Calculated properties

Q: What does DFT-PBEsol give for Rb2ReBr6 (space group Fm-3m) (remark: not the ground state)?
A: The cell length a is 10.44 angstrom, the calculated density is 4.883 g/cm^3, the average nearest-neighbour interatomic distance is 2.769 angstrom and the mean separation ⟨d⟩ between rubidium and its 12 closest neighbors is 3.693 angstrom.
When it is measured, a = 10.49 Å (K2PtCl6 type, X-ray powder diffraction).

Q: What does DFT-PBEsol give for substitutional Cr on the Fe site (site 4 of 5) in MnFe5CoNi5 (space group P4mm) (doped with 10% chromium) (remark: doubtful)?
A: The density of states within about 0.4 eV of the Fermi energy is 0.952 states/eV per atom, the spin polarization near the Fermi level is -18.66 %, the total spin moment per cell is 26.16 μ_B and the largest local spin magnetic moment μ_spin is 2.598 μ_B.

Task: estimate the DFT-r2SCAN result for Se substituting for S in La2BiS (space group R-3m) (14.3% Se).
Answer: density of states within about 0.4 eV of the Fermi energy 0.450 states/eV per atom

Q: What does DFT-HSE06 give for a thin (110)-oriented layer of TiV2Mo (≈9 Å thick, Ti → Zr substitution at the outermost Ti sites)?
A: The density of states within about 0.2 eV of the Fermi energy is 0.985 states/eV per atom.

Q: What does DFT-r2SCAN give for a (100)-oriented NbNiSi surface (space group P4/nmm) (film 7.1 angstroms in thickness)?
A: The surface energy γ is 2.87 J/m².

Q: What does DFT-HSE06 give for a (100)-oriented Ag2CdSiTe4 surface (space group I-42m) (film 15.7 angstroms in thickness)?
A: The surface energy γ is 0.43 J/m².

Q: What does rVV10 give for CoTeBr (space group R3m)?
A: The mean atomic volume is 24.0 Å3/atom.

Task: estimate the DFT-r2SCAN result for a thin (010)-oriented layer of Ti4Fe2As3 (~11 Å thick ({10-10} of the parent hexagonal lattice), outermost Ti replaced by Nb).
Answer: electron work function 4.02 eV